Simulation summary

1. Σ25 (534)[11-2] symmetric tilt grain boundary in CsCl-type RuAl: DFT-r2SCAN nearest-neighbor Al-Al distance (shortest) 2.49 Å, nearest-neighbour Al–Ru spacing (minimum) 2.37 Å, nearest-neighbor Ru-Ru distance (shortest) 2.42 Å
2. Σ55 (9-52)[11-2] symmetric tilt grain boundary in fcc Al: DFT-r2SCAN nearest-neighbor Al-Al distance (shortest) 2.55 Å
3. Al$_2$Zr$_3$ (P4$_2$/mnm): rev-vdW-DF2 nearest-neighbor Al-Al distance 2.615 Å, nearest Al–Zr separation 2.780 Å, nearest-neighbor Zr-Zr distance 3.257 Å
4. Al$_4$Zr$_5$ (P6$_3$/mcm): rev-vdW-DF2 nearest-neighbor Al-Al distance 2.881 Å, nearest Al–Zr separation 2.844 Å, nearest-neighbor Zr-Zr distance 2.881 Å
5. the Σ19 (331)[1-10] symmetric tilt grain boundary in CsCl-type NiAl: DFT-r2SCAN (remark: a lower structure may exist) nearest-neighbor Al-Al distance (shortest) 2.57 Å, nearest-neighbour Al–Ni spacing (minimum) 2.32 Å, nearest-neighbor Ni-Ni distance (shortest) 2.32 Å
6. the Σ3 (22-1)/(001)[1-10] asymmetric tilt grain boundary in L12 Al3Sc: DFT-r2SCAN nearest-neighbor Al-Al distance (shortest) 2.52 Å, nearest-neighbour Al–Sc spacing (minimum) 2.80 Å, nearest-neighbor Sc-Sc distance (shortest) 3.68 Å
7. Σ13 (320)[001] symmetric tilt grain boundary in CsCl-type IrAl: DFT-r2SCAN nearest-neighbor Al-Al distance (shortest) 2.49 Å, nearest-neighbour Al–Ir spacing (minimum) 2.48 Å, nearest-neighbor Ir-Ir distance (shortest) 2.75 Å
8. Al$_3$Zr$_2$ (Fdd2): rev-vdW-DF2 nearest-neighbor Al-Al distance 2.658 Å, nearest Al–Zr separation 2.863 Å
9. (11-23) twin boundary in corundum Al2O3: DFT-r2SCAN nearest-neighbor Al-Al distance 2.46 Å, shortest Al···O contact 1.73 Å, nearest-neighbor O-O distance 2.47 Å
10. aluminum nitride: rev-vdW-DF2 nearest-neighbor Al-Al distance 3.084 Å, nearest Al–N separation 1.897 Å, nearest-neighbor N-N distance 3.084 Å
11. V7Al45 (C2/m): rev-vdW-DF2 nearest-neighbor Al-Al distance 2.610 Å, nearest Al–V separation 2.522 Å, nearest-neighbor V-V distance 2.586 Å
12. Σ59 (7-13)[11-2] symmetric tilt grain boundary in CsCl-type RhAl: DFT-r2SCAN nearest-neighbor Al-Al distance (shortest) 2.58 Å, nearest-neighbour Al–Rh spacing (minimum) 2.40 Å, nearest-neighbor Rh-Rh distance (shortest) 2.49 Å